First-principles data

Within r²SCAN-D4//ωB97X-D3(BJ), the gas-phase ligand exchange Pt(CH3)2(cod) + AlCl3 → Pt(CH3)(cod)Cl + Al(CH3)Cl2 (cod: 1,5-cyclooctadiene) (remark: not checked against measurements) is found to have an enthalpy change of the reaction at 298 K of 16.4 kJ/mol.